At the HSE06 hybrid DFT level, C13H11ClO4 (P-1) shows a computed bandgap of 3.19 eV.

According to HSE06 hybrid DFT, K5Ni3N3 (P-62m, hexagonal) has a computed bandgap of 0.00 eV.

At the HSE06 hybrid DFT level, PaNp2S3 (C2/m) shows a computed bandgap of 0.00 eV.

At the HSE06 hybrid DFT level, KTl2MnCl6 (P-1, triclinic) shows a computed bandgap of 1.79 eV.

According to r2SCAN+rVV10, Cs6Br5Cl (C2/m) has a computed bandgap of 4.90 eV.

At the HSE06 hybrid DFT level, C10H17Cl3CuN4O (P-1, triclinic) shows a computed bandgap of 3.18 eV.

At the r2SCAN meta-GGA level, Cs2HgPu3O12 (C2/m, monoclinic) shows a computed bandgap of 1.01 eV.

At the r2SCAN meta-GGA level, VCr3Ir4 (I4/mmm, tetragonal) shows a computed bandgap of 0.00 eV.

At the r2SCAN+rVV10 level, Sr2GaBiSb (Pmmn, orthorhombic) shows a computed bandgap of 0.00 eV.

At the HSE06 hybrid DFT level, HgCrIO6 (P312, trigonal) shows a computed bandgap of 1.90 eV.

At the HSE06 hybrid DFT level, La2MnNbN5 (Cmc2_1, orthorhombic) shows a computed bandgap of 0.00 eV.

According to HSE06 hybrid DFT, Cs2InSn2Br7 (I4/mmm, tetragonal) has a computed bandgap of 1.43 eV.

At the HSE06 hybrid DFT level, TlS2O6F2 (P-3, trigonal) shows a computed bandgap of 1.36 eV.

At the HSE06 hybrid DFT level, Ba3PbV4O14 (P-1, triclinic) shows a computed bandgap of 4.40 eV.

At the r2SCAN meta-GGA level, TmNiGa (Pnma, orthorhombic) (remark: 4f levels left out) shows a computed bandgap of 0.00 eV.

At the HSE06 hybrid DFT level, MnPtO4 (Cmmm) shows a computed bandgap of 0.21 eV.

At the HSE06 hybrid DFT level, Cs2TlMg2F7 (I4/mmm, tetragonal) shows a computed bandgap of 6.02 eV.

According to r2SCAN+rVV10, Y2Bi (Pnma) has a computed bandgap of 0.00 eV.

According to HSE06 hybrid DFT, La3In5O12 (Ia-3d, cubic) has a computed bandgap of 3.67 eV.

According to HSE06 hybrid DFT, Ga2PaBr6 (R-3, rhombohedral) has a computed bandgap of 3.10 eV.

According to HSE06 hybrid DFT, MgZnMn4S8 (I-4m2, tetragonal) has a computed bandgap of 0.00 eV.

At the r2SCAN meta-GGA level, VRh6Sb (P4/mmm) shows a computed bandgap of 0.00 eV.

At the r2SCAN meta-GGA level, Ba5Al2Si7 (C2/m, monoclinic) shows a computed bandgap of 0.00 eV.

At the HSE06 hybrid DFT level, C12H8B2Br2O2 (P2_1/c, monoclinic) shows a computed bandgap of 3.46 eV.

According to HSE06 hybrid DFT, NaMnBr5 (P-1, triclinic) has a computed bandgap of 0.48 eV.

According to r2SCAN meta-GGA, Pt2Cu3Zn6 (P1, triclinic) has a computed bandgap of 0.00 eV.

At the r2SCAN meta-GGA level, Tc2Al (I4/mmm, tetragonal) shows a computed bandgap of 0.00 eV.

According to GW (G0W0@r2SCAN), CsSnSe3 (P-1, triclinic) has a computed bandgap of 2.23 eV.

According to HSE06 hybrid DFT, K2O2 (Immm, orthorhombic) has a computed bandgap of 3.91 eV.

At the r2SCAN+rVV10 level, Na3Sc2UTe6 (C2/m) shows a computed bandgap of 0.29 eV.

According to r2SCAN meta-GGA, Sc4Mg5 (I4/mmm, tetragonal) has a computed bandgap of 0.00 eV.

According to HSE06 hybrid DFT, Li4Tb3DyTe8 (R-3m, rhombohedral) (remark: 4f levels left out) has a computed bandgap of 1.49 eV.